Calculated properties

GaWCN [P3m1, no. 156] by DFT-HSE06 -> density of states within about 0.2 eV of the Fermi level 0.191 states/eV per atom, mean Fermi velocity 5.683 10⁵ m/s
Cs₂KLa₃Te₆ [C2/m, no. 12] by DFT-HSE06 -> calculated band gap 2.3 eV